Simulation summary

K2FeF6 (C2/m) by r²SCAN+U -> computed band gap 0.6 eV
Hf3Mn4P4 (Immm) by r2SCAN -> largest spin moment within a sphere 2.51 μB, mean spin splitting in the top 1 eV of filled states 0.080 eV, mean spin splitting in the bottom 1 eV of empty states 0.093 eV, best other order less best altermagnet 10 meV per magnetic atom
Na3ThI7 (Cm) by r²SCAN+rVV10 -> electrons per atom (filled shells, Th 6d) 2.2, electrons per atom (filled shells, Th 5f) 0.6, band centre from the valence band top (filled shells, Th 5f) -1.09 eV, electrons per atom (filled shells, I 5p) 5.4, band centre from the valence band top (filled shells, I 5p) -1.35 eV
rhombohedral caesium germanium bromide by r²SCAN+rVV10 -> distance to the next valence band 2.15 eV
monoclinic C4H14Cl4N2Pd (P21/c) by r²SCAN+rVV10 shifted to the HSE06 gap -> refractive index at 589 nm (nearly perpendicular to the bc plane) 1.85, refractive index at 589 nm (along b) 2.13, refractive index at 589 nm (at 3° from c) 2.14
Sc3RhIn2Al3 (P-62m) by r2SCAN -> states at the Fermi level per eV per atom of its element (Sc 3d) 0.42, states at the Fermi level per eV per atom of its element (Rh 4d) 0.16, states at the Fermi level per eV per atom of its element (In 5s) 0.008, states at the Fermi level per eV per atom of its element (In 5p) 0.19, states at the Fermi level per eV per atom of its element (Al 3p) 0.18
NaBiNiO4 (Imma) by HSE06 -> computed band gap 1.7 eV
monoclinic CaAgGa (C2/m) by r2SCAN -> elastic constant (C46) 6.3 GPa